When monoclinic As2GaIn3PSb (space group Pm) is calculated with DFT-PBEsol, the density ρ is 5.412 g/cm3, the mean nearest-neighbour distance is 2.534 Å, the unit-cell parameter a is 6.026 Å, the lattice constant b is 4.259 Å, the lattice constant c is 8.570 Å and the angle between the a and c axes of the conventional cell is 90.16 °.
We ran rigid-ion Morse (force field) on orthorhombic O8Sn3Ti (space group C222) and found that its Hill-averaged shear modulus GH is 69.36 GPa, its VRH-averaged elastic modulus E is 183.5 GPa, its ΔH_mix relative to SnO2 (I41/amd) and TiO2 (I41/amd) is 7.075 meV/atom, its Hill-averaged Poisson ratio is 0.323, its vL (polycrystal) is 6.780 km s⁻¹ and its isotropic aggregate VS is 3.468 km s⁻¹.
When monoclinic As3PS12Zr2 (space group Pm) is calculated with DFT-PBE, the average distance between P and its 4 nearest neighbours is 2.135 Å and the average distance between As and its 4 nearest neighbours is 2.272 Å.
We ran HSE06@PBE on the (110) surface of SnGeO4 (space group I41md) (4.7 Å film) and found that its computed E_gap is 3.52 eV.